Simulation summary

RPBE gives Si diffusion along the Σ19 (116)[1-10] symmetric tilt grain boundary in bcc W (remark: the same calculation in r2SCAN missed its lab check) a migration barrier of the pair of substitutional Si and a vacancy on W sites (along [1-10]) of 1.41 eV, a migration barrier of the pair of substitutional Si and a vacancy on W sites (along [33-1]) of 3.34 eV and a migration barrier of the Si interstitial or interstitialcy (along [1-10]) of 1.18 eV.